{"formula": "Rh(acac)(CO)₂* → Rh(CO)₂* + acac* step on rhodium (211) precovered with 5.6 Al per nm²", "case": "1.78 nm² cell, acac: acetylacetonate", "xc": "harmonic transition-state theory on optB88-vdW//rev-vdW-DF2", "remark": "the same calculation in rev-vdW-DF2 missed its lab check on clean surfaces' barriers; the barrier may be too high, as the path starts above the reactants' lowest state; may be too fast, as any rise to the separated fragments isn't counted; further bonds break past the saddle", "log10 of the fraction of gas-phase collisions with the surface that lead to reaction at 300 °C": 0.0}
{"formula": "reaction Ru(cod)(CO)3* → Ru(cod)(CO)2* + CO* on Ru(0001) precovered with 7.5 NH per nm²", "case": "1.59 nm² cell, cod: 1,5-cyclooctadiene", "xc": "harmonic transition-state theory on optB88-vdW//rev-vdW-DF2", "remark": "the same calculation in rev-vdW-DF2 missed its lab check on clean surfaces' barriers; the layer has a lower arrangement that the search missed; may be too fast, as any rise to the separated fragments isn't counted", "log10 of the reactive sticking probability at 300 °C, assuming no blocking by the layer": 0.0}
{"formula": "dissociation of MoOCl₄* into MoCl₄* and O* on the Si-terminated (112) surface of tetragonal MoSi₂ precovered with 16.9 Si/nm²", "case": "supercell area of 1.24 nm²", "xc": "harmonic transition-state theory on rev-vdW-DF2", "remark": "this method missed its lab check on clean surfaces' barriers; the layer has a lower arrangement that the search missed; the surface itself rearranges; counts from the reactant's rearranged layer; only an estimate, as no saddle converged", "log10 of the fraction of gas-phase collisions with the surface that lead to reaction at 300 °C": 0.0}
{"formula": "the reaction Al(CH3)3* → Al(CH3)2* + CH3* on Mo(110) precovered with 2.9 (CH3)3CN per nm²", "case": "1.75 nm² cell", "xc": "harmonic transition-state theory on r2SCAN+rVV10//rev-vdW-DF2", "remark": "the same calculation in rev-vdW-DF2 missed its lab check on clean surfaces' barriers; any barrier to entering the layer is left out; may be too fast, as any rise to the separated fragments isn't counted", "log10 of the reactive sticking probability at 300 °C, assuming no blocking by the layer": -0.2}
{"formula": "reaction IrCp(CO)2* → Ir(CO)2* + (Cp)* on Ir(111) precovered with 1.2 (Cp) per nm²", "case": "supercell area of 1.61 nm²", "xc": "harmonic transition-state theory on rev-vdW-DF2", "remark": "this method missed its lab check on clean surfaces' barriers; may be too fast, as any rise to the separated fragments isn't counted", "log10 of the reactive sticking probability at 300 °C, assuming no blocking by the layer": 0.0}
{"formula": "AlClI₂* → AlI₂* + Cl* on Al/Co-terminated CoAl(110) with 6.6 Cl/nm² preadsorbed", "case": "supercell area of 0.91 nm²", "xc": "harmonic transition-state theory on optB88-vdW//rev-vdW-DF2", "remark": "the same calculation in rev-vdW-DF2 missed its lab check on clean surfaces' barriers; the program warned about an electronic state; the layer rearranges into a higher form than its reference, and a lower one may exist; any barrier to entering the layer is left out; no saddle was found on the path; may be too fast, as any rise to the separated fragments isn't counted", "log10 of the reactive sticking probability at 300 °C, assuming no blocking by the layer": -1.9}
{"formula": "surface step Al(CH₃)₂Cl(ads) → Al(CH₃)Cl(ads) + CH₃(ads) on Al-terminated θ-CuAl₂(001) with a preadsorbed hfac coverage of 2.2 nm⁻²", "case": "1.83 nm² cell, hfac: hexafluoroacetylacetonate", "xc": "harmonic transition-state theory on RPBE//rev-vdW-DF2", "remark": "the layer has a lower arrangement that the search missed; counts from the reactant's rearranged layer; the top may be too high, as its layer is in a higher form than the reactant's; the search may have missed a lower arrangement of the layer; may be too fast, as any rise to the separated fragments isn't counted", "log10 of the reactive sticking probability at 300 °C, assuming no blocking by the layer": -20.7}
{"formula": "RuH₂(PF₃)₄* → RuH₂(PF₃)₃* + PF₃* on RuAl(100) with Al termination and a CH₃CH(CH₂)CH₃ precoverage of 1.9 per nm²", "case": "supercell area of 1.61 nm²", "xc": "harmonic transition-state theory on rev-vdW-DF2", "remark": "this method missed its lab check on clean surfaces' barriers; any barrier to entering the layer is left out; may be too fast, as any rise to the separated fragments isn't counted; further bonds break past the saddle", "log10 of the reactive sticking probability at 300 °C, assuming no blocking by the layer": -1.7}